DFT results

monoclinic Mg2Ag5Al3 in C2/m
functional: r2SCAN meta-GGA
bulk modulus B: 84 GPa

monoclinic K2LaBiS4 in P2/m
functional: r2SCAN+rVV10 shifted to the HSE06 gap
RI (long-wavelength limit): 2.43
high-frequency relative permittivity: 5.89
real part of the complex refractive index at 589 nm: 2.61
static electronic birefringence: 0.200
Δn at 589 nm: 0.275
V-number: 9.8

monoclinic ZnB2S4O16 in P21/c
functional: r2SCAN meta-GGA
formation energy from the elements: -1.61 eV atom⁻¹

monoclinic Ba2Cu2Al3 in C2/m
functional: r2SCAN meta-GGA
bare plasma frequency ω_pl: 3.77 eV
√⟨v_F²⟩: 5.30 ×10⁵ m/s
bulk resistivity × electron mean free path: 19.8 ×10⁻¹⁶ Ω m²
minimum plasma energy ħω_p: 3.42 eV
largest principal plasma frequency: 4.30 eV
ρ_0λ along the best axis: 17.2 ×10⁻¹⁶ Ω m²

triclinic C10H11FINO2 in P-1
functional: r2SCAN+rVV10
shear modulus: 5.6 GPa
Young modulus: 14.5 GPa
Poisson's ratio σ: 0.29
density: 2.05 g cm⁻³
bulk modulus B: 11.2 GPa
A^U: 5.5

orthorhombic Mo2CoIr in Pmm2
functional: r2SCAN meta-GGA
total DOS at the Fermi energy calculated with SOC: 0.79 per eV per atom

tetragonal CrNi9Sn2 in P4/mmm
functional: r2SCAN meta-GGA
theoretical electronic band gap E_g with SOC included: 0.00 eV

C6H5AlO6P2 in P21/c
functional: r2SCAN+rVV10
per-atom electron population of the occupied P(3p) states: 1.3
P 3p-band center vs. VBM (occupied states): -5.66 eV
per-atom electron population of the occupied O(2p) states: 5.1
O 2p-band center vs. VBM (occupied states): -3.28 eV